According to r2SCAN, a (1 0 5)-oriented surface of BaLa$_2$Ta$_2$N$_6$ (barium lanthanum tantalum nitride) in I4/mmm, No. 139 has a surface energy of 0.95 J/m2.